Q: What does PBEsol give for monoclinic WO3 (P21/c) (-2% biaxial strain in the (001) plane)?
A: The total energy per atom referenced to zero strain is 2.871 meV/atom and the average in-plane stress (σxx + σyy)/2 (tensile > 0) is -1.625 GPa.

Q: What does SevenNet-l3i5 (machine-learned potential) give for orthorhombic ordered K0.5Rb1.5NiO2 (Amm2, orthorhombic) (ε_biax = +1.2% in the (001) plane)?
A: The total energy per atom referenced to zero strain is 0.888 meV/atom and the average in-plane stress (σxx + σyy)/2 (tensile > 0) is 0.506 GPa.